DFT results

r²SCAN gives MnPuGe [No. 31] a formation energy of -0.55 eV/atom.

r²SCAN predicts that Cu3PS4 [Pmn21] (no spin) has a formation energy of -0.37 eV/atom.

HSEsol gives RuSn7Fe8La8Ca8O48 [No. 1] a formation energy of -2.55 eV/atom.

r²SCAN predicts that FeMn4Si3 [No. 162] has a formation energy of -0.38 eV/atom.

HSE predicts that CaSr3N2I2 [No. 8] has a formation energy of -1.15 eV/atom.

r2SCAN+rVV10 gives CoY3O6 [No. 148] a formation energy of -3.23 eV/atom.

r²SCAN gives OsCa16Si7O32 [No. 8] a formation energy of -3.16 eV/atom.

r²SCAN gives WC-type niobium(III) nitride [No. 187] a formation energy of -1.34 eV/atom. When NbN (hexagonal) is measured, the formation enthalpy is -56.8 kcal/mol.

r²SCAN predicts that GaZr4C2 [No. 63] has a formation energy of -0.82 eV/atom.

r²SCAN gives La4N3F [No. 166] a formation energy of -1.93 eV/atom.

r²SCAN predicts that garnet-type Ga3Na3Te2O12 has a formation energy of -1.75 eV/atom.

r2SCAN+rVV10 predicts that Ta2S3 [No. 11] has a formation energy of -1.18 eV/atom.

r2SCANh gives HgCu2SiTe3Se [No. 8] a formation energy of -0.24 eV/atom.

r2SCAN+rVV10 gives Bi2CoDy5 [No. 62] a formation energy of -0.66 eV/atom.

r²SCAN predicts that Nd2OsSi2 [C2/m] has a formation energy of -0.75 eV/atom.

r2SCAN+rVV10 gives Sc7CoCl12 [No. 148] a formation energy of -2.13 eV/atom.